Q: What does r2SCAN+rVV10 give for monoclinic (P21/c) Hf0.5Zr0.5O2 with Zn on 3.12% of the cation sites and compensating vacancies on 1.56% of the O sites (clamped to the polar phase's (001) plane at +2% biaxial strain, in its own lowest orientation, one quasi-random Zr16Hf15ZnO63 cell)?
A: The mean in-plane stress (positive if tensile) is -0.1 GPa.